Calculated properties

1. F2LiNi [No. 141]: r2SCAN+U net magnetic moment μ 0.00 Bohr magnetons per atom
2. In2STe2 [No. 44]: HSE06 net magnetic moment μ 0.00 Bohr magnetons per atom
3. Ca8F12O40Si19 [No. 1]: r2SCAN net magnetic moment μ 0.00 Bohr magnetons per atom
4. F6H3N [No. 146]: r2SCAN+rVV10 net magnetic moment μ 0.00 Bohr magnetons per atom